Calculated properties

crystal & symmetry & system & method & result & measured \\
\hline
HgZn2Se3 & Imm2 & - & r2SCAN+rVV10 & K$_{0}$ 63 GPa & - \\
NaCl-type YS & - & - & r²SCAN & enthalpy of formation -2.26 eV per atom & - \\
spinel Ni$_{3}$S$_{4}$ & - & - & Meep, on r2SCAN & ER of the wire-grid polarizer (WGP) at 365 nm 20.6 dB; transmission of the wire grid at 365 nm 64 % & - \\
MgHgSeS & P3m1 & temperature: 900, carriers: holes, doping: 19 & strained cells' stresses (r2SCAN+rVV10) & AMSET input longitudinal modulus 76 GPa & - \\
half-Heusler VCoGe & - & - & r2SCAN, for one domain at 0 K & magnitude of the longitudinal piezoelectric coefficient d$_{33}$ along c 0.0 pC/N & - \\
half-Heusler MgCuSn & - & - & PBEsol & ρ$_{calc}$ 5.89 g/cm³; decomposition energy ΔE$_{d}$ (compound minus competing phases) -38 meV per atom; density of states at the Fermi level 0.33 per eV per atom & - \\
BiIrTe & P213 & - & r²SCAN & ρ$_{calc}$ 12.40 g/cm³; decomposition energy ΔE$_{d}$ (compound minus competing phases) -84 meV per atom; E$_{coh}$ per atom 4.18 eV per atom & BiIrTe (pyrite type, Pa-3): density = 12.79 g/cm³ (298 K, X-ray density) \\
Rb$_{2}$WO$_{4}$ & C2/m & - & phonons at Γ and the response to a field (r2SCAN) & ε$_{s}$ (AMSET input) 6.2; effective energy of the polar optical phonons 22 meV & - \\
Li$_{2}$Cd$_{2}$O$_{3}$ & C2/m & - & r²SCAN & calculated band gap E$_{g}$ 0.85 eV & - \\
TiNb$_{2}$C$_{3}$ & P-3m1 & - & r2SCAN+rVV10 & ρ$_{calc}$ 6.88 g/cm³; decomposition energy ΔE$_{d}$ (compound minus competing phases) 10 meV per atom; E$_{coh}$ per atom 7.73 eV per atom; density of states at the Fermi level 0.31 per eV per atom & - \\
NiSbSe & P2$_{1}$3 & (1 0 0)-oriented surface, non-spin-polarized & r²SCAN & surface energy γ 0.51 J/m2 & - \\
Bi$_{2}$TiO$_{5}$ & Cmc2$_{1}$ & start: r²SCAN, carriers: electrons & G₀W₀@r2SCAN, with spin-orbit coupling where it matters, at 300 K & DOS mass of electrons m$_{de}$ from G0W0 quasiparticle bands 0.56 m_e & - \\